crystal  space group  system  theory  remark  result
β-trisilicon tetranitride  -  nearest-neighbor P_Si–O_N pair, charge +1, spin 1/2, on the N site with 3 Si at a mean 1.73 Å, about Cs symmetry, nucleus: O with 2 Si at 1.65 Å, part of the defect, 3.04 Å from the atom with the most spin  r2SCAN on HSE06 geometries  this charge is never the stable one; in a test radical the isotropic part was over 25% off the all-electron value  isotropic ¹⁷O hyperfine coupling a 0.67 MHz; axial ¹⁷O hyperfine coupling b (A∥ = a + 2b) -0.12 MHz
solid Zn2(C6H12NS2)4 (C6H12NS2 has SMILES CCN(C(=S)[S-])C(C)C)  -  molecular crystal, SG P21/c, 2 f.u./primitive cell  r2SCAN+rVV10//rev-vdW-DF2  the same calculation in rev-vdW-DF2 missed its lab check on differences between like compounds; melting and decomposition are ignored  log10 of the vapor pressure in Pa (25 °C) -10.1; log10 of the vapor pressure in Pa (175 °C) -0.5; log10 of the vapor pressure in Pa (225 °C) 1.4; log10 of the vapor pressure in Pa (275 °C) 3.0; sublimation temperature at a vapor pressure of 1 Torr 520 K
polar orthorhombic (Pca21) ZrO₂ with Ce on 6.25% of the cation sites  -  fully relaxed Zr₃₀Ce₂O₆₄ supercell, one special quasi-random structure  r2SCAN+rVV10  -  density 6.100 g/cm³; effective polar phonon frequency 297 cm-1
W in place of one Si atom in the top plane of the Ni/Si-terminated NiSi(111) surface  -  axes b < a < c  r2SCAN+rVV10 on rescaled rev-vdW-DF2 geometries  the same calculation in rev-vdW-DF2 missed its lab check on pure metals; a whole plane shifted sideways, so it may depend on the slab's size  substitution energy (W taken from solid W, Si returned to solid Si) 2.95 eV; segregation energy (from the like site 4.9 Å deep, negative if this site is favored) -0.19 eV
elemental tantalum (Ta)  Im-3m  Sc_Ta at the (112) CTB, laterally displaced from the ideal structure  DFT-r2SCAN  -  Bader charge of Sc (on the site nearest the fault plane) 1.35 e; distance from Sc to its nearest atom (on the site nearest the fault plane) 2.879 Å; Bader charge of Sc (far from the fault) 1.35 e; distance from Sc to its nearest atom (far from the fault) 2.928 Å; relaxation volume (far from the fault) 3.6 Å³
clean monoclinic HfO₂(-111)  -  ordered monolayer of the phosphonic acid C11H25O4P (R-PO(OH)2 → RPO3H* + H*, R = 11-hydroxyundecyl, H* on a surface anion), packing density 4.58 molecules/nm², 2 per supercell  BEEF-vdW on rev-vdW-DF2 geometries  this kind of calculation missed its lab check; such changes were mostly too negative; a proton has passed between the heads, so the equation gives their average form  change in work function on coating (the step in the vacuum level, with no band bending) -0.88 eV
GeSi3  P-4m2  C on Ge's site, an ordered alloy, with the pure elements as reservoirs  r2SCAN with HSE06 band edges  not checked against measurements  formation energy with Fermi level in mid gap 1.53 eV; most stable charge with Fermi level in mid gap 0.00 e
amorphous SiO2 with 4.1 Si-CH3 per nm²  -  F atom (in C4F5; bonded to C; F-C 1.30 Å) of reacted hexafluorobutadiene (split into C5H3F5 (with CH3 from the slab, with no bond to the surface) and F (on Si)), coverage 0.69 per nm²  r2SCAN on r2SCAN+rVV10 geometries  one small patch, and a learned potential made the glass; other products may be lower  Bader charge of F (ground state) -0.65 e; Bader charge of F (with the core hole, counting its charge) 0.06 e; adsorbate's gain of Bader electrons with the core hole (which overstates the charge transfer) 0.14
gas-phase reaction BH2(OH) → BH + H2O  -  -  ωB97M-V//PBE0-D3(BJ)  not checked against measurements  reaction enthalpy at 298 K 487.9 kJ/mol; Gibbs energy of reaction at 298 K and 1 bar 449 kJ/mol; Gibbs energy of reaction at 500 K and 1 bar 422 kJ/mol; Gibbs energy of reaction at 700 K and 1 bar 395 kJ/mol
gaseous RuOCl2⁻  -  anion of: dichlorooxoruthenium  ωB97M-V//ωB97X-D3(BJ)  -  ground-state spin multiplicity 2
reaction WBr₅* + Al* → WBr₄* + AlBr* on the W(110) surface  -  -  RPBE//rev-vdW-DF2  the saddle has no imaginary mode on a rigid slab; close to its periodic image, so may depend on the cell's size; a lower minimum lies just before the saddle; further bonds break past the saddle; the top lies below the separated reactants or products  activation barrier from the separately adsorbed reactants -0.04 eV
amorphous In-Zn-O with In:Zn = 1:3  -  O atom (bonded to 4 Zn; 3.84 Å from the defect) at interstitial H (charge +1; as a hydroxyl; nearest metals Zn at 2.3 Å, In at 2.7 Å, Zn at 2.7 Å, Zn at 2.8 Å and In at 2.8 Å)  LAK on r2SCAN geometries  such values missed their lab check; a learned potential made the glass  quadrupole coupling C_Q of ¹⁷O 2.13 MHz
O_i in a supercell of amorphous Al₂O₃ between TaN(001) electrode slabs  -  interface 2, 1.8 Å from the electrode's surface plane, 8.0×10¹³ /cm²  DFT-r2SCAN  one site in one model; another form of the defect shifts it differently; only its sign was checked against measurements  shift of the electron barrier (positive if the effective work function rises) 0.05 eV
F⁻-induced scission of the Hf–O bond of Hf(OH)₃-OSi(OH)₃ (a model cluster for Hf silicate) in water  -  with 3 extra explicit water molecules and 1 M etchant, route where the new group first attaches to the metal  ωB97M-V/C-PCM//B3LYP-D4  this method missed its lab check; the metal has fewer neighbors than in many solids, so may react far more easily than its film; the metal may hold too few waters; ωB97M-V's barriers on metals are below measured ones; forms with a further bridge, which can be much lower, were left out  Gibbs energy barrier at 25 °C (largest rise from the reactants or any minimum reached first) 61.4 kJ/mol; log10 of the Eyring rate per bond in s⁻¹ (25 °C, 1 mol/L of etchant) 2.0
amorphous In-Ga-O with In:Ga = 2:1  -  In atom (bonded to 5 O; 3.20 Å from the defect) at interstitial H (charge +1; as a hydroxyl; nearest metals Ga at 2.4 Å, In at 2.7 Å, Ga at 2.8 Å, Ga at 3.0 Å and In at 3.2 Å)  HSE06 on r2SCAN geometries  such values missed their lab check, which had only other elements; a learned potential made the glass  quadrupole coupling C_Q of ¹¹⁵In -228 MHz
the gas-phase dissociative electron attachment e⁻ + SiH2I → SiHI⁻ + H  -  -  r2SCAN-D4//ωB97X-D3(BJ)  not checked against measurements  thermochemical threshold energy at 0 K 1.04 eV